Computed values

compound & system & theory & remark & result \\
\hline
(101)-oriented alpha-cristobalite SiO$_{2}$ with 4.9 Q3 Si-OH surface sites per nm² & band of the bend of OH bonded to Si (one mode per cell) at the reacting site after the step O-SiMe3* + InMe3 → O-InMe2* + SiMe4 (earlier: SiMe3(NMe2) binds at O-H and loses NMe2 as HNMe2), 1.6 nm² cell & rev-vdW-DF2 & such values missed their lab check in r2SCAN+rVV10; the product may have lower forms & harm. freq. 1080 cm-1 \\
Si(110) slab with H atoms on the remaining surface sites & band of the bend of SiH bonded to three Si (the lower in wavenumber of 2 such; 2 modes per cell) at the reacting site after the step Ge2H6(g) → GeH3* + GeH3* (at two bonded surface atoms (bare Si and bare Ge)), 1.3 nm² cell & rev-vdW-DF2 & the product may have lower forms & ω$_{harm}$ (intensity-weighted mean) 590 cm-1 \\
hydroxylated m-HfO$_{2}$($\bar{1}$11) surface (OH coverage: 2.3 nm⁻² terminal, 2.3 nm⁻² bridging) & band of the Hf-O stretch of O bonded to Hf and Si (mixed with the bend of SiH bonded to Hf and two O; the lower in wavenumber of 2 such; one mode per cell) at the reacting site after the step O-H* + SiH3(NSi2H6) → O-SiH3* + disilazane, 1.3 nm² cell & r²SCAN+rVV10 & such values missed their lab check in r2SCAN+rVV10; the product may have lower forms; less sure, as it couples to atoms that were held & harm. freq. 451 cm-1; harmonic wavenumber with deuterium substituted for hydrogen 383 cm-1 \\